trigonal tin platinum selenide (Sn$_3$PtSe$_8$) [P-3m1], +2% equibiaxial strain in (0001) | rev-vdW-DF2 | strain energy per atom 6.648 meV/atom | average in-plane stress (tensile positive) 2.107 GPa
Sc$_2$SeTe$_2$, nanosheet | PBE | lowest optical-branch frequency at the BZ center (negative for an imaginary mode) 46.47 cm^-1
tetragonal magnesium mercury sulfide (MgHgS$_2$) [P4/mmm] | PBEsol | DOS within ~0.2 eV of E$_F$ 0.221 states/eV per atom | Fermi-surface average of v$_F$ 5.733 10⁵ m/s
MgCoO2 [Pmn21], +1% biaxial strain in the (010) plane | PBEsol | magnetic moment 0.75 Bohr magnetons per atom